First-principles data

O vacancy near the amorphous SiO2/β-Ga2O3(-201) interface, site with 4 Ga nearest neighbours, 6.1 Å into β-Ga2O3 from interface 1 / TASK (remark: one site in one model; not converged with the cell's size; the same calculation in HSE06 missed its lab check) / effective U for charge state +1 -1.25 eV
near-interface carbon interstitial in Al2O3/4H-SiC(0001), Si-face (0001) 4H-SiC/a-Al2O3 interface 1, 1.1 Å into the Al2O3, 1 Al + 2 O bonds when charged +2, 3 Al + 1 O bonds when charged -2 / r²SCAN (remark: one site in one model; includes a wider rearrangement of the stack; its depth differs with its charge; the same calculation in HSE06 missed its lab check) / effective U for charge state 0 0.95 eV
substitutional B at the Si site near the interface between SiO2 and the polar faces of 4H-SiC, SiO2 on carbon-face (000-1) 4H-SiC, site in the SiC 1.5 Å away from interface 2, with 4 nearest-neighbour C / r²SCAN (remark: one site in one model; the same calculation in HSE06 missed its lab check) / effective U for charge state 0 0.30 eV
N on O's site near the interface of SiO2 on the polar faces of Al0.25Ga0.75N, 5.5 Å into the amorphous SiO2 from interface 2, the N face, (000-1), of Al0.25Ga0.75N against SiO2, at a site bonded to 2 Si / TASK (remark: one site in one model; its depth differs with its charge; the same calculation in HSE06 missed its lab check) / effective U for charge state 0 0.74 eV